DFT results

crystal; space group; case; functional; remark; result
murdochite-type MnMg6O8; -; -1% uniaxial strain along [001]; PET-OMat-S (machine-learned potential); -; "E(ε) − E(0) 0.670 meV/atom; σ (uniaxial, tension positive) -2.143 GPa"
GaY3Se4S2; P1; +3.6% biaxial strain in the (001) plane, other dimensions held; r2SCAN meta-GGA; -; "E(ε) − E(0) 25.70 meV/atom; mean in-plane normal stress in the tension-positive convention 4.293 GPa"
K2In2S3Te; C2; +2% biaxial strain in the (010) plane; GGA-PBEsol; -; "E(ε) − E(0) 2.804 meV/atom; mean in-plane normal stress in the tension-positive convention 0.735 GPa"
TaTiW4; C2/m; -1.6% uniaxial strain along [010]; EAM (force field); -; "E(ε) − E(0) 3.663 meV/atom; σ (uniaxial, tension positive) -4.462 GPa"
Al3Ga3Sb2PAs3; Cm; +3% uniaxial strain along [100], other dimensions held; PET-MAD-S 1.6+D3(BJ) (machine-learned potential); -; "E(ε) − E(0) 7.781 meV/atom; σ (uniaxial, tension positive) 3.450 GPa"
MoW5Nb; Fmm2; +1.5% biaxial strain in the (001) plane; PET-MAD-S 1.6 (machine-learned potential); -; "E(ε) − E(0) 8.379 meV/atom; mean in-plane normal stress in the tension-positive convention 5.421 GPa"
Ag2GeS3; Cmc2_1; -2.4% uniaxial strain along [010]; GGA-PBEsol; -; "E(ε) − E(0) 1.999 meV/atom; σ (uniaxial, tension positive) -1.166 GPa"
GaFeCr2N; P4/mmm; +1.2% biaxial strain in the (001) plane; GGA-PBEsol; -; "E(ε) − E(0) 5.016 meV/atom; mean in-plane normal stress in the tension-positive convention 6.234 GPa"
AuCl3 (gold trichloride); P2_1/c; +0.5% biaxial strain in the (001) plane; rev-vdW-DF2; -; "E(ε) − E(0) -0.041 meV/atom; mean in-plane normal stress in the tension-positive convention 0.072 GPa"
In7P2As3Sb2; R3m; +1.5% uniaxial strain along [0001], other dimensions held; r2SCAN meta-GGA; -; "E(ε) − E(0) 2.135 meV/atom; σ (uniaxial, tension positive) 1.552 GPa"
In6TeSe2S3; P3m1; -3% uniaxial strain along [11-20]; rev-vdW-DF2; -; "E(ε) − E(0) 4.790 meV/atom; σ (uniaxial, tension positive) -1.755 GPa"
hexagonal lanthanum oxysulfide; -; -3% uniaxial strain along [1-100]; GGA-PBEsol; -; "E(ε) − E(0) 6.848 meV/atom; σ (uniaxial, tension positive) -3.667 GPa"
Ca3ScAu4; P4/mmm; -4.5% biaxial strain in the (001) plane, other dimensions held; r2SCAN meta-GGA; doubtful; E(ε) − E(0) 46.36 meV/atom
Mg2Pb2SSe3; P4mm; -1.5% biaxial strain in the (110) plane; PET-OMat-S (machine-learned potential); -; "E(ε) − E(0) 4.507 meV/atom; mean in-plane normal stress in the tension-positive convention -1.987 GPa"
BaAg2SiSe2Te2; Fmm2; +3% uniaxial strain along [001]; r2SCAN meta-GGA; -; "E(ε) − E(0) 1.745 meV/atom; σ (uniaxial, tension positive) 0.640 GPa"
Hf5ZrSn2Ge; Amm2; +1.2% uniaxial strain along [010]; SevenNet-0 (machine-learned potential); -; "E(ε) − E(0) 0.543 meV/atom; σ (uniaxial, tension positive) 0.693 GPa"
delta-Pd2Al3; P-3m1; +2.25% shear strain between [0001] and [11-20]; EAM (force field); -; "E(ε) − E(0) -0.393 meV/atom; shear stress σs -0.305 GPa"
In5Te6; C2/m; -4.5% biaxial strain in the (010) plane, other dimensions held; PET-OMAD-S (machine-learned potential); -; "E(ε) − E(0) 34.71 meV/atom; mean in-plane normal stress in the tension-positive convention -4.724 GPa"
MgPb4SSe4; I4/m; +0.5% biaxial strain in the (001) plane; PET-OMAD-S (machine-learned potential); -; "E(ε) − E(0) 0.554 meV/atom; mean in-plane normal stress in the tension-positive convention 0.660 GPa"
Ga2AuAgSe4; I-4; +2.25% uniaxial strain along [100]; r2SCAN meta-GGA; doubtful: this method may have relaxed the cell to another structure than the given one; "E(ε) − E(0) 1.016 meV/atom; σ (uniaxial, tension positive) 0.553 GPa"
Al6Ga2Mn; P-62m; +2% uniaxial strain along [0001], other dimensions held; r2SCAN+rVV10; -; "E(ε) − E(0) 2.715 meV/atom; σ (uniaxial, tension positive) 2.624 GPa"
BaZrO3 (BZO); I4/mcm; +4.5% shear strain between [110] and [001]; PET-OMat-S (machine-learned potential); doubtful; "E(ε) − E(0) 8.084 meV/atom; shear stress σs 3.791 GPa"
Zr2Hf2Se7Te; Cm; +1% uniaxial strain along [001]; r2SCAN+D3(BJ); -; "E(ε) − E(0) 0.863 meV/atom; σ (uniaxial, tension positive) 1.060 GPa"
GaIn3PAs3; P3m1; +1.5% biaxial strain in the (0001) plane; MACE-MPA-0+D3(BJ) (machine-learned potential); -; "E(ε) − E(0) 4.561 meV/atom; mean in-plane normal stress in the tension-positive convention 1.789 GPa"
beta-germanium(IV) nitride; -; +2.4% shear strain between [1-100] and [11-20]; GGA-PBEsol; -; "E(ε) − E(0) 1.529 meV/atom; shear stress σs 1.633 GPa"
AlGaIn2N4; Amm2; -1% uniaxial strain along [100]; PET-OMat-S+D3(BJ) (machine-learned potential); -; "E(ε) − E(0) 0.876 meV/atom; σ (uniaxial, tension positive) -2.155 GPa"
Hg2Cu4SiGeS4Se4; P1; -1.6% biaxial strain in the (010) plane; PET-MAD-S 1.6 (machine-learned potential); -; "E(ε) − E(0) 4.209 meV/atom; mean in-plane normal stress in the tension-positive convention -2.015 GPa"
MgGaInO4; R3m; +0.8% biaxial strain in the (0001) plane; optB88-vdW; -; "E(ε) − E(0) 1.341 meV/atom; mean in-plane normal stress in the tension-positive convention 1.955 GPa"
cubic perovskite NbBaO3; -; -1% biaxial strain in the (110) plane; PET-OMAD-S (machine-learned potential); -; "E(ε) − E(0) 2.681 meV/atom; mean in-plane normal stress in the tension-positive convention -3.225 GPa"
Mg2ZrTiO6; R3; +2% biaxial strain in the (11-20) plane; SevenNet-0 (machine-learned potential); -; "E(ε) − E(0) 7.053 meV/atom; mean in-plane normal stress in the tension-positive convention 4.888 GPa"
Sn6AuAg2Ni3Pd3; R3; +2% biaxial strain in the (10-10) plane; PET-OMAD-S (machine-learned potential); -; "E(ε) − E(0) 6.696 meV/atom; mean in-plane normal stress in the tension-positive convention 2.955 GPa"
Ni2CoTi; P4/mmm; +2% biaxial strain in the (001) plane, other dimensions held; EAM (force field); -; "E(ε) − E(0) 8.433 meV/atom; mean in-plane normal stress in the tension-positive convention 5.098 GPa"